Computed values

DFT-HSE06 run on baddeleyite (ZrO2), Al at the Zr position (Al_Zr), Q = +1, S = 1, ~C1 (remark: a lower, rearranged state exists) finished: N↑ − N↓ summed over all Al atoms = -0.01 electrons, N↑ − N↓ summed over all O atoms = 2.07 electrons, N↑ − N↓ summed over all Zr atoms = -0.06 electrons
HSE06 at r2SCAN's lattice run on sapphire (Al2O3), C at the Al position paired with C at the Al position (C_Al–C_Al), charge -4, C1 symmetry, local vibrational mode: the 2nd highest of 5, shared by the defect's C and C (remark: its lab check passed, but had no case like this) finished: wave number within the harmonic approximation = 1418 1/cm
r2SCAN + a wind-force scattering model run on Ta (Im-3m), jump of one solute Pd atom into a neighboring Ta vacancy, 2.86 Å jump with fractional vector 0.5, 0.5, 0.5 (remark: this method missed its lab check; its sign is often wrong in transition metals) finished: wind effective charge–resistivity product K for current along the hop direction (negative if the atom is pushed with the electrons) = 41 μΩ·cm
r2SCAN+rVV10 run on polar orthorhombic (Pca21) Hf0.5Zr0.5O2 with Y on 6.25% of the cation sites and compensating vacancies on 1.56% of the O sites, clamped to the polar phase's (001) plane at 0% biaxial strain, in its own lowest orientation, one quasi-random Hf15Zr15Y2O63 cell finished: average AIM (Bader) charge of Y = 2.24 e, average AIM (Bader) charge of Hf = 2.73 e, average AIM (Bader) charge of Zr = 2.69 e, average AIM (Bader) charge of O = -1.36 e
optB88-vdW//rev-vdW-DF2 run on elementary step N2H4* → NH2NH* + H* on NH-covered Ru(0001) with 5.9 preadsorbed NH per nm², A = 1.02 nm² (remark: not checked against measurements) finished: ΔE of reaction with adsorbates at infinite separation = -0.51 eV
PBEsol on rescaled r2SCAN geometries run on Nb (Im-3m), free-standing 0.23 nm thick (110) film, 1 atomic layer, 300 K, current along [001] (remark: not checked against measurements) finished: ballistic electrical conductance per unit transverse length = 8.19 G₀/nm, ballistic conductance per unit cross-sectional area = 2.73 ×10¹⁵ S/m², ballistic conductance per unit area relative to bulk = 1.38, CRTA conductivity divided by the bulk value at identical τ = 1.46
HSE06 on r2SCAN geometries run on underdense amorphous InGaZnO4 of density 5.53 g/cm³, Zn atom (bonded to 4 O; 3.22 Å from the defect) at an O vacancy holding one H (charge +1; as H on metal; the missing O was bonded to 2 In and 1 Ga; nearest metals Ga at 2.0 Å, In at 2.1 Å, In at 2.7 Å, Ga at 3.0 Å and Zn at 3.3 Å) (remark: such values missed their lab check; a learned potential made the glass; the sign means little, as η is near 1) finished: C_Q(⁶⁷Zn) = -18.5 MHz
r2SCAN + one-dimensional multiphonon theory with HSE06 coupling run on wurtzite GaN (P63mc, hexagonal), Ge at the Ga position paired with the H interstitial (Ge_Ga–H_i), N↑ − N↓ equivalent to 0 μB at q = +2 and 1 μB at q = +1, higher-lying local minimum at q = +2 (remark: one charge is never the lowest (negative U); the pair isn't bound at some charges; other routes probably dominate; such values missed their lab check badly, and real capture can be far faster) finished: hole-capture cross section of the +1 charge state at room temperature, direct multiphonon process = 2.5e-22 cm²
DFT-r2SCAN run on amorphous 4:2:3 indium-gallium-zinc oxide, O atom (bonded to 4 Zn; 3.32 Å from the defect) at an O vacancy (charge 0; the missing O was bonded to 1 In, 1 Ga and 1 Zn; nearest metals Ga at 1.5 Å, Zn at 1.6 Å, In at 2.1 Å, In at 3.2 Å and In at 3.4 Å) (remark: not checked against measurements; a learned potential made the glass; with the core hole its sign may differ) finished: O 1s XPS binding energy shift (initial-state approximation) referenced to the mean of all O sites in the defect-free film = -0.42 eV, initial-state O 1s core-level binding energy shift relative to the same atom in the defect-free structure = -0.05 eV
ωB97X-D3(BJ) run on gaseous ZnMe(OCH2CF3), name: methyl(2,2,2-trifluoroethoxo)zinc finished: ZPE = 2.268 eV
transition-state theory on rev-vdW-DF2//r2SCAN+rVV10 run on bare (100) face of TiN, bis(ethylcyclopentadienyl)ruthenium adsorbed on a full inhibitor layer of bis(dimethylamino)dimethylsilane (bound by SiMe2(NMe2)2 → SiC4H12N* + C2H6N*; 1.1 per nm²), 10 Pa gas pressure, 1.78 nm² cell (remark: not checked against measurements; with estimated vibrations) finished: log₁₀ of the equilibrium fractional surface coverage of the undissociated molecule at 250 °C, reactions excluded = -8.9
HSE06-D3(BJ)//r2SCAN+rVV10 run on LaCl3(10-10), reaction La(acac)* + Cl* + Hacac(g) → La(acac)2* + HCl(g) at a top La atom (originally bonded to 8 Cl), 1.96 nm² cell (remark: not checked against measurements) finished: energy of reaction for ligand uptake = -0.17 eV
ωB97M-V with measured sublimation enthalpies run on reaction Ir(MeCp)(chd)(g) + 9/2 H2(g) → Ir(s) + 6 C2H4(g), chd: 1,3-cyclohexadiene (remark: this method missed its lab check) finished: ΔH(298 K) of reaction = 0.88 eV
ωB97M-V with measured sublimation enthalpies and rev-vdW-DF2's formation energy of the solid run on reaction Al(CH3)3(g) + RuO4(g) + 9/2 H2(g) → RuAl(s) + C2H6(g) + CH4(g) + 4 H2O(g) (remark: this method missed its lab check) finished: ΔH(298 K) of reaction = -11.96 eV
RPBE//rev-vdW-DF2 run on Langmuir–Hinshelwood step Al(N(CH3)2)* + H* → Al* + HN(CH3)2* on Al3Sc(111) (Al/Sc termination) (remark: the saddle is only one stage's, and another may be higher; a lower path, on which other bonds change too, may exist; DFT didn't follow the whole path) finished: Ea relative to separately adsorbed reactants = 1.66 eV
DFT-HSE06 run on (001) silicon with a nitrided SiO2 dielectric, O atom (bonded to 2 Si at 1.63 to 1.64 Å with an angle of 142°; 3.2 Å from the defect's centre; 1.7 Å into the amorphous SiO2 from the interface) at a Si dangling bond (backed by three Si, a model of the Pb1 centre) (charge 0; spin moment 1 μB; 0.6 Å into the Si from the interface) in a stack (remark: one small model of the interface) finished: IAO atomic charge of oxygen in the electronic ground state = -0.90 e
B2GP-PLYP-D3(BJ)//ωB97X-D3(BJ) run on gas-phase dissociative ionization e⁻ + TiCl3(OMe) → TiCl2(OMe) + Cl⁺ + 2 e⁻ (remark: not checked against measurements) finished: 0 K thermochemical threshold energy = 17.02 eV
r2SCAN+rVV10 run on SiO2 on Si0.75Ge0.25(001) strained to the silicon lattice, Si dangling bond (backed by two Si and one Ge, a centre of the Pb family) near the interface, 0.9 Å into the Si0.75Ge0.25 from interface 1, total charge 0, reaction: Si-H + HF → Si-F + H2 (remark: one path at one site in one model; the products have a lower arrangement; not checked against measurements) finished: backward barrier = 1.98 eV, energy of reaction (final minus initial state) = -0.46 eV
r2SCAN+rVV10 run on Ge(100)-(2×1):Cl with one Cl on each dimer atom, etch step (*Ge)GeCl3 → *GeCl + GeCl2(g) (GeCl2 leaving; once the site has reacted with 2 Cl2), cell area 1.28 nm² (remark: includes the strain of a crowded layer) finished: equilibrium length of the newly formed Ge-Cl bond in the optimized product structure = 2.21 Å
DFT-PBEsol run on Zn at the Σ9 (114)[1-10] symmetric tilt grain boundary in bcc Mo, one solute atom per 0.84 nm² (remark: only its sign in r2SCAN was checked against measurements) finished: Rice-Wang change in work of separation per solute atom, solute left in its as-cleaved position (negative if embrittling) = -0.99 eV
r2SCAN+rVV10 on rescaled r2SCAN geometries run on cubic Ni3Si (Pm-3m, cubic), F bound to the Ni vacancy (remark: not checked against measurements) finished: log10 of the vacancy concentration per host atom required to trap 50% of the F at 100 °C = -32.7, log10 of the vacancy concentration per host atom required to trap 50% of the F at 400 °C = -18.6, log10 of the vacancy concentration per host atom required to trap 50% of the F at 800 °C = -12.1
DFT-PBEsol run on hexagonal Si3N4 (P63/m, hexagonal), structure type: β-Si3N4, uniaxial loading ⊥ (11-20), zero lateral strain finished: true tensile stress σ at ε = 18% = 53.4 GPa, true tensile stress σ at ε = 20.1% = 55.0 GPa, true tensile stress σ at ε = 21% = 55.1 GPa, true tensile stress σ at ε = 21.4% = 54.7 GPa, true tensile stress σ at ε = 21.8% = 54.5 GPa, true tensile stress σ at ε = 22.5% = 53.2 GPa
r2SCAN+rVV10 run on one Cs atom on free-standing graphene with a divacancy, at the transition state for passing through finished: out-of-plane distance from the centre plane of the sheet = 0.79 Å, net atomic charge of Cs from Bader analysis = 1.09 e, site-projected moment of Cs (Hirshfeld scheme) = 0.17 μB, total spin magnetic moment = 1 μB, closest Cs–C distance = 2.20 Å, sheet deformation energy = 4.67 eV
transition-state theory on optB88-vdW//r2SCAN+rVV10 run on W(110) (clean surface), reaction HfCp(NMe2)3 → Hf(C5H5)(NMe2)2* + NMe2* (HfCp(NMe2)3 = (cyclopentadienyl)tris(dimethylamido)hafnium) at a full inhibitor layer of trimethylamine (bound by NMe3 → C3H8N* + ½ H2; 3.4 per nm²), 10 Pa gas pressure, 1.48 nm² cell (remark: not checked against measurements; from a constrained structure, not a true saddle; with estimated vibrations) finished: log10 of the first-order rate constant for reaction of the adsorbed species, in s⁻¹, at 250 °C = -29.6
rev-vdW-DF2 run on *Hf(NH2)Cl2 → *Hf(NH2)Cl + *Cl on the Hf/N-terminated HfN(100) facet (remark: this method missed its lab check) finished: forward barrier Ea,fwd, referenced to the adsorbed reactant = 0.32 eV
transition-state theory on r2SCAN-D4//PBE0-D3(BJ) run on gas-phase reaction Co(iPr-amd)2 + HF → CoF(iPr-amd) + HiPr-amd, iPr-amd: N,N'-diisopropylacetamidinato (remark: not checked against measurements; the saddle lies below the separated products; the reactants first form a complex; the barrier from the reactants' complex may be much higher; at the collision or kT/h limit) finished: base-10 logarithm of the per-molecule reaction rate in s⁻¹ at 200 °C and p(co-reactant) = 100 Pa = 6.9
DFT-PBEsol run on wurtzite AlN containing 4.17 at.% neodymium relative to total cations, zero stress, one Al46Nd2N48 special quasirandom structure (SQS) (remark: the same calculation in r2SCAN+rVV10 missed its lab check) finished: ε∞ perpendicular to c = 4.80, ε∞,∥ = 4.98
LAK with a full core hole on r2SCAN geometries run on amorphous 2:1:2 indium-gallium-zinc oxide, O atom (of a hydroxyl; neighbours Ga at 1.88 Å (which has 4 O), Zn at 2.03 Å (4 O), Zn at 2.14 Å (6 O); H at 1.020 Å; 1.02 Å from the defect) at interstitial H (charge +1; as a hydroxyl; nearest metals Ga at 2.3 Å, Ga at 2.3 Å, Zn at 2.7 Å, In at 2.8 Å and Zn at 3.0 Å), 1 eV broadening, energies calibrated against the measured ZnO peak (remark: not checked against measurements; a learned potential made the glass) finished: absolute height of the 1st of 3 peaks in the oxygen K-edge absorption spectrum = 1.36 Mb, absolute height of the 2nd of 3 peaks in the oxygen K-edge absorption spectrum = 1.77 Mb, O K-edge NEXAFS cross section at the 3rd of 3 maxima = 0.44 Mb
ωB97M-V run on gas-phase reaction Ni(dmap)2 + NH3 → Ni(NH2)(dmap) + Hdmap, dmap: 1-dimethylamino-2-propoxo (remark: not checked against measurements; the saddle lies below the separated products; unsure, as CCSD(T) disagrees; a ground state's spin is unsure; spin-contaminated; the products need a change of spin; the barrier from the reactants' complex may be much higher) finished: enthalpy of activation at 298 K (one step, relative to separated reactants) = 69.1 kJ/mol, apparent Gibbs free energy barrier of the single step at 298 K and 1 bar, relative to infinitely separated reactants = 113 kJ/mol, apparent Gibbs free energy barrier of the single step at 500 K and 1 bar, relative to infinitely separated reactants = 144 kJ/mol, apparent Gibbs free energy barrier of the single step at 700 K and 1 bar, relative to infinitely separated reactants = 174 kJ/mol, entropy of activation at 298 K and 1 bar (elementary step, from separated reactants) = -147 J/(mol K)
r2SCAN+rVV10 run on OH adsorbed on amorphous SiO2 with 2.1 OSiMe3 and 2.1 OH per nm², molecular adsorbate, areal density 0.69 nm⁻² (remark: distant slab atoms move, so it may depend on the cell's size; one small patch, and a learned potential made the glass; the surface is metastable, as it has a lower form) finished: sum of the net atomic Bader charges over the adsorbate = -0.83 e, adsorption-induced change in vacuum level, ΔE_vac = -0.58 eV, size of the Hirshfeld-partitioned spin moment on the adsorbed species = 0.00 μB
r2SCAN+rVV10 run on H-covered 4H-SiC(000-1) with bilayer steps, apart from the reacting sites, reaction Br* + H* → HBr(g) (recombinative desorption) at two neighbouring atoms of a step's edge (Si-Br and Si-H), surface supercell of 2.62 nm² (remark: the saddle may be that of another motion) finished: qB(reacting H, TS) = 0.13 e, qB(reacting Br, TS) = -0.14 e
optB88-vdW//rev-vdW-DF2 run on SiI on Si-terminated TaSi2(10-12) (remark: the same calculation in rev-vdW-DF2 missed its lab check) finished: ΔEf (vs. SiH4(g), HI(g), H2(g)) = -1.56 eV